Computed values

Q: What does r2SCAN+rVV10 give for triclinic C₈H₁₂Cl₆N₆O₂Sn (space group P1̄, No. 2)?
A: The electrons per atom (filled shells, Cl 3p) is 5.5 and the band centre from the valence band top (filled shells, Cl 3p) is -1.59 eV.

Task: estimate the r²SCAN result for monoclinic BaCm(PO₄)₂ (space group C2/c, No. 15).
Answer: volume 13.2 Å³ per atom

Task: estimate the r²SCAN result for hexagonal BaCo₂Ga₆Al₃ intermetallic (space group P6/mmm, No. 191).
Answer: volume 17.3 Å³ per atom

Q: What does r²SCAN give for triclinic Mn₂Pd₆Sn intermetallic (space group P1̄, No. 2)?
A: The resistivity times mean free path along worst axis is 19.1 ×10⁻¹⁶ Ω m².

Q: What does r²SCAN give for monoclinic Ca₂Co₂Si₂C (space group C2/m, No. 12)?
A: The volume is 15.6 Å³ per atom.

Q: What does r²SCAN give for BaCu4S4 (space group I4/m)?
A: The colour CIELAB (L*) is 41, the colour CIELAB (a*) is -8, the colour CIELAB (b*) is -10 and the colour CIELAB (C*) is 13.

Q: What does r²SCAN give for orthorhombic Zr₂FeCo₂ intermetallic (space group Immm, No. 71) (remark: metallic, and in good metals electrons carry most of the heat)?
A: The bulk over shear modulus is 3.29, the longitudinal sound speed is 5.16 km/s, the transverse sound speed is 2.40 km/s, the mean sound speed is 2.70 km/s, the Debye temperature is 322 K and the minimum lattice thermal conductivity is 0.89 W/(m K).

Task: estimate the r²SCAN result for tetragonal tungsten aluminum silicide (W₂AlSi) (space group P4mm, No. 99).
Answer: electrons per atom (filled shells, W 5d) 5.1, band centre from the Fermi level (filled shells, W 5d) -2.71 eV, electrons per atom (filled shells, Al 3p) 2.2, band centre from the Fermi level (filled shells, Al 3p) -4.23 eV, electrons per atom (filled shells, Si 3p) 2.8 and band centre from the Fermi level (filled shells, Si 3p) -4.32 eV

Task: estimate the r²SCAN result for orthorhombic scandium copper germanide (Sc₆Cu₅Ge) (space group Immm, No. 71).
Answer: mean Bader charge (Sc) 1.50 e, mean Bader charge (Cu) -1.44 e and mean Bader charge (Ge) -1.80 e

Task: estimate the r2SCAN shifted to the HSE06 gap result for tetragonal barium strontium cobalt nitride (BaSr₄Co₂N₄) (space group P4/ncc, No. 130).
Answer: refractive index at long wavelengths 2.58, electronic permittivity 6.64, refractive index at 589 nm 2.53, birefringence at long wavelengths 0.046, birefringence at 589 nm 0.256 and onset of direct absorption at 1 per μm 1.39 eV

Q: What does r2SCAN+U give for rhombohedral yttrium plutonium oxide (YPu₃O₈) (space group R3̄m, No. 166)?
A: The states at the Fermi level is 0.28 per eV per atom.

Q: What does r²SCAN give for tetragonal lanthanum platinum germanide (LaPtGe₃) (space group I4mm, No. 107)?
A: The permittivity at 633 nm (ε1) is 1.9 and the permittivity at 633 nm (ε2) is 29.

Task: estimate the r²SCAN result for La5Cu6 (space group Cmmm).
Answer: plasma frequency 2.86 eV, rms Fermi velocity 3.19 ×10⁵ m/s, resistivity times mean free path 20.9 ×10⁻¹⁶ Ω m², lowest plasma frequency 2.24 eV, highest plasma frequency 3.31 eV and resistivity times mean free path along best axis 16.8 ×10⁻¹⁶ Ω m²

Q: What does r2SCAN shifted to the HSE06 gap give for trigonal thallium silver zirconium fluoride (TlAgZrF₆) (space group P312, No. 149)?
A: The onset of direct absorption at 1 per μm is 5.94 eV, the computed onset above band gap is 0.56 eV, the onset of direct absorption at 10 per μm is 6.66 eV, the direct absorption at 589 nm is 0.00 per μm and the efficiency of an ideal solar cell 0.5 μm thick by direct absorption is 0.0 %.

Q: What does r2SCAN+rVV10 give for monoclinic rubidium cerium thorium sulfide (Rb₃Ce₂ThS₆) (space group C2/m, No. 12)?
A: The states at the Fermi level is 0.62 per eV per atom.

Q: What does r²SCAN give for Y3Mg3Rh2Ga (space group P-62m)?
A: The interband ε2 (0.5 eV) is 78, the interband ε2 (0.75 eV) is 45, the interband ε2 (1 eV) is 30, the interband ε2 (1.25 eV) is 24, the interband ε2 (1.5 eV) is 30 and the interband ε2 (2 eV) is 21.

Q: What does r²SCAN give for rhombohedral strontium palladium antimonide (Sr₂Pd₃Sb) (space group R3̄m, No. 166)?
A: The permittivity at 633 nm (ε1) is -2.9 and the permittivity at 633 nm (ε2) is 12.

Task: estimate the r²SCAN result for monoclinic potassium sodium scandium fluoride (KNaScF₅) (space group C2/c, No. 15).
Answer: nearest neighbours (Sc–F) 2.00 Å, nearest neighbours (Na–F) 2.15 Å and nearest neighbours (K–F) 2.71 Å

Q: What does r2SCAN+U give for orthorhombic strontium titanium tantalum oxide (Sr₃TiTaO₇) (space group Imm2, No. 44)?
A: The quadrupole coupling size (Ta) is 399 MHz and the highest NQR line (Ta) is 81.2 MHz.

Task: estimate the r²SCAN result for α-AgF2 (space group Pbca).
Answer: hole mass (along b) 2.2 m_e, hole mass (along a) 2.2 m_e and hole mass (along c) 3.0 m_e

Task: estimate the r²SCAN result for orthorhombic strontium gallium sulfide (Sr₂Ga₂S₅) (space group Pbca, No. 61).
Answer: electron density of states mass 0.87 m_e, effective density of conduction states at 300 K 2e+19 per cm³, distance to the next conduction band 0.00 eV, hole mass 1.2 m_e, hole density of states mass 1.5 m_e and effective density of valence states at 300 K 4.8e+19 per cm³

Q: What does r2SCAN+rVV10 give for tetragonal zinc americium chloride (ZnAmCl₄) (space group I4₁/a, No. 88)?
A: The mean electron mass is 0.39 electron masses.

Q: What does r²SCAN give for Sr2ScRh4Sn3 (space group P-4m2)?
A: The resistivity times mean free path along worst axis is 36.4 ×10⁻¹⁶ Ω m².

Q: What does r²SCAN give for monoclinic Li₂USeS₂ (space group C2/m, No. 12)?
A: The states at the Fermi level is 0.11 per eV per atom.